First-principles data

[hybrid DFT (HSE06)] rhombohedral LaCuO₃, tantalum atom occupying a copper lattice site (Ta_Cu), 1 in every 8 substituted (remark: doubtful: the cells may differ in a second way, such as a distortion that only some of them made, so their differences needn't come from the stated change): energy of substitution = -11.49 eV
[r2SCAN+SOC] HfNi₄Al₃ in R3̄m, No. 166, silicon atom occupying an aluminum lattice site (Si_Al) (8-fold site), 1 in every 12 substituted (remark: doubtful: it includes the strain energy of another functional's geometry): energy of substitution = 0.53 eV
[MS1] YCuAs₂ in C2/m, No. 12, antimony atom occupying an arsenic lattice site (Sb_As) (4-fold site), 1 in every 16 substituted (remark: doubtful: it includes the strain energy of another functional's geometry): energy of substitution = 0.80 eV
[vdW-DF-cx] Sb2AsS2 in C2/m, Zn substituting for Sb (3-fold site), 1 in 12 (remark: doubtful: it includes the strain energy of another functional's geometry): energy of substitution = 0.85 eV